DFT results

tetragonal Ag2 Cu1 S4 Sb1 in I-42m by PET-MAD-S 1.6 (machine-learned potential) -> elastic stiffness constant C44 23.57 GPa, ν_VRH 0.367, longitudinal acoustic velocity (polycrystalline average) 4.114 km/s, speed of sound (shear waves, polycrystal) 1.884 km/s, θD from the mean sound velocity 224.2 K